| Formula | Space group | System | Method | Remark | Result |
|---|---|---|---|---|---|
| Ni5Cu3In4 | P3m1, trigonal | tin substituting for indium (SnIn) (next to 3 Cu, 3 In and 8 Ni), 1 of 12 replaced | BEEF-vdW | - | D(E) averaged from about 0.4 eV below to about 0.4 eV above EF 0.544 states/eV per atom |
| MgPtO3 | R3c | In substituting for Mg, 1 in 8 | MN15-L | doubtful: the moment doesn't fit the electron count, so bands are partly filled on this k-mesh | spectral reflectance at 589 nm 28.96 %; refractive index at 589 nm 3.323; extinction coefficient at 589 nm 0.154; refractive index at 193 nm 1.153; extinction coefficient at 193 nm 1.454 |